a (001)-oriented Rb₂Se₂O₇ surface [C2/c] was studied in DFT-r2SCAN, where its surface energy σ equals 0.2 J m⁻². YB₁₂(111)/Te₄O₉(0001) was studied in r2SCAN+rVV10, where its minimum interfacial distance equals 1.43 Å and its interface dipole barrier equals 0.531 eV.